Calculated properties

When Cs2Pb2Br3Cl3 (Fmmm, orthorhombic) is calculated with DFT-r2SCAN (remark: doubtful: the cell and its end members may not have kept one structure), the energy of mixing from CsPbBr3 and CsPbCl3 in the Pm-3m structure is 2.319 meV/atom.